compound, symmetry, system, method, remark, calculated widest gap near the Fermi level [eV]
cubic HfV2O7, "Pa-3, No. 205", "substitutional Cd on the vanadium site, substituted fraction x = 1/8", HSE06+SOC, doubtful, 2.776